{"formula": "NaCrSnF₆", "sg": "P-31c", "xc": "r2SCAN+U", "electron effective mass in the ab plane [mₑ]": 3.1, "m_e*[001] [mₑ]": 1.7}
{"formula": "NaTi₈O₁₃", "sg": "P1", "xc": "r2SCAN+U", "electron mass parallel to the b-axis [mₑ]": 2.9, "m_e* at 24° from [1−11] [mₑ]": 28, "m_e* at 17° from [10−1] [mₑ]": 33}
{"formula": "K₂YPuO₄", "sg": "P2/m", "xc": "r²SCAN", "electron mass parallel to the b-axis [mₑ]": 8.6, "conduction-band effective mass along a [mₑ]": 12}
{"formula": "C₄H₅N₃", "sg": "Cmc2₁", "xc": "r2SCAN+rVV10", "conduction-band effective mass along a [mₑ]": 1.3, "m_e*[001] [mₑ]": 3.3, "electron mass parallel to the b-axis [mₑ]": 7.8}
{"formula": "RbInTe₂", "sg": "I4/mcm", "xc": "r2SCAN+rVV10", "electron effective mass in the ab plane [mₑ]": 0.35, "m_e*[001] [mₑ]": 0.28}
{"formula": "Nb₂Br₈Cl", "sg": "P-1", "xc": "r2SCAN+rVV10", "m_e* at 4° from [1−11] [mₑ]": 0.70, "conduction-band effective mass along the [1−1−1] axis [mₑ]": 4.1}
{"formula": "C₁₃H₉NO₂", "sg": "P2₁", "xc": "r2SCAN+rVV10", "effective mass of conduction electrons along a direction inclined 11° to the reciprocal lattice vector a* [mₑ]": 2.6, "electron mass parallel to the b-axis [mₑ]": 5.0, "m_e* (11° from [001]) [mₑ]": 6.4}
{"formula": "Rb₂PuI₄Br₂", "sg": "C2/m", "xc": "r2SCAN+rVV10", "electron effective mass in a direction tilted 2 degrees from the a axis [mₑ]": 19}
{"formula": "Ag₃Rh(PO₄)₂", "sg": "C2/m", "xc": "r²SCAN", "electron effective mass in a direction tilted 20 degrees from the perpendicular to the ab plane [mₑ]": 0.51, "electron mass parallel to the b-axis [mₑ]": 0.61, "m_e* at 19° from [10−1] [mₑ]": 0.86}
{"formula": "C₃H₇N₄Cl", "sg": "C2/c", "xc": "r2SCAN+rVV10", "electron effective mass in a direction tilted 2 degrees from the a axis [mₑ]": 1.9, "electron effective mass in a direction tilted 2 degrees from the perpendicular to the ab plane [mₑ]": 2.8, "electron mass parallel to the b-axis [mₑ]": 28}
{"formula": "Ca₃Ti₅O₁₂", "sg": "C2/c", "xc": "r2SCAN+U", "m_e* (9° from [001]) [mₑ]": 4.7, "electron mass parallel to the b-axis [mₑ]": 8.1, "effective mass of conduction electrons along a direction inclined 9° to the reciprocal lattice vector a* [mₑ]": 9.5}
{"formula": "HgGaPaO₅", "sg": "C2/c", "xc": "r²SCAN", "electron mass parallel to the b-axis [mₑ]": 0.87, "electron effective mass m* parallel to the reciprocal axis a* [mₑ]": 0.89, "m_e*[001] [mₑ]": 1.2}
{"formula": "YAgSnS₃", "sg": "Pnma", "xc": "r²SCAN", "m_e*[001] [mₑ]": 0.58, "conduction-band effective mass along a [mₑ]": 1.5, "electron mass parallel to the b-axis [mₑ]": 4.4}
{"formula": "KNiFe₂Br₈", "sg": "P1", "xc": "r2SCAN+U+rVV10", "m_e* at 4° from [1−10] [mₑ]": 2.7, "m_e* at 4° from [110] [mₑ]": 15}
{"formula": "CsNiCoCl6", "sg": "P312", "xc": "r2SCAN+U+rVV10", "electron effective mass in the ab plane [mₑ]": 18, "m_e*[001] [mₑ]": 28}
{"formula": "Dy₂O₂(CN₂)", "sg": "P-3m1", "xc": "r²SCAN", "electron effective mass in the ab plane [mₑ]": 0.61, "m_e*[001] [mₑ]": 1.3}